Computed values

Calculations on the (101) surface of Y2Ru2In [Immm] (ending in Y over 2 Ru) with DFT (r2SCAN) yield an electron work function of 2.8 eV.
With DFT (r2SCAN), we obtain for the YFe2O4 (10-17) surface [R-3m] (O-terminated, with half a plane of Fe and O beneath) an electron work function of 4.1 eV.
With DFT (r2SCAN), we obtain for the Tm3Ni6Al2 (211) surface [Im-3m] (terminated by half a plane of Al, with Tm beneath) an electron work function of 3.2 eV.
With DFT (r2SCAN), we obtain for the CrAl2 (001) surface [Pnma] (Al-terminated, with Al beneath) an electron work function of 4.0 eV.
Calculations on the (112) surface of Zr2Ni2GaBi [I-42d] (ending in GaBi over 2 Ni) with DFT (r2SCAN) yield an electron work function of 4.8 eV.
With DFT (r2SCAN), we obtain for the La14MgIn (001) surface [P4/mmm] (terminated by 4 La, with 4 La and La2MgIn beneath) an electron work function of 2.8 eV.
With DFT (r2SCAN), we obtain for the L21 Cu2MnAl (110) surface (Cu2MnAl-terminated, with Cu2MnAl beneath) an electron work function of 4.5 eV.
With DFT (r2SCAN), we obtain for the (101) surface of Sc2Mg2AgAu2Zn [P-4m2] (ending in AgZn over 2 Sc) an electron work function of 3.9 eV.